According to r²SCAN+rVV10, La/W co-doped tetragonal HfO2 (P42/nmc) with 6.25% La and 3.12% W on the cation sites (relaxed lattice parameters and positions (zero stress), one Hf29La2WO64 SQS, no configurational averaging) (remark: the tetragonal cell is distorted, and is tetragonal only on average) has a density (ρ) of 10.208 g/cm3 and an effective phonon frequency of the polar modes of 191 cm⁻¹. According to RPBE//rev-vdW-DF2, the reaction Ni(iPr-dad)2* → Ni(iPr-dad)* + iPr-dad* on Ni/Si-terminated NiSi(010) (axes b < a < c) (iPr-dad: 1,4-diisopropyl-1,4-diazabutadiene) (remark: this method puts whole depositions too far uphill; the surface itself rearranges; may include a sideways shift of the top layer, which this method favours) has a ΔE of reaction with adsorbates at infinite separation of -2.58 eV.